According to r2SCAN, FeRhSi2 [P21] has a maximum local magnetic moment of 1.53 Bohr magnetons, a magnetisation μ0M of 0.00 T, a spin polarization ratio at the Fermi energy (absolute value) of 0.00 % and an energy advantage of parallel spin alignment over the best alternative arrangement of -11 meV per magnetic atom.
At the HSE06 level, monoclinic La2O4 [#12] shows a theoretical minimum direct energy gap of 5.43 eV and a theoretical band gap including spin-orbit coupling of 5.29 eV.
At the r2SCAN level, orthorhombic AlFe3Ni5 [#65] shows an E_f of -0.2 eV atom⁻¹.
According to HSEsol, rhombohedral In31S32SbSn8 [#146] has a mean atomic volume of 26 Å3/atom.
At the r²SCAN+rVV10 level, Ni3Bi2S2 [C2/m] shows a compression modulus of 74 GPa.
According to r2SCAN, orthorhombic In2O6W(013) surface [#19] has an E_surf of 1.2 J/m^2.
At the r²SCAN+rVV10 level, RbTh2P3 [P-3m1] shows a net spin moment of 0.0 μB per atom.
At the r2SCAN level, WReSi4 [Cmmm] shows a mean atomic volume of 13 Å3/atom.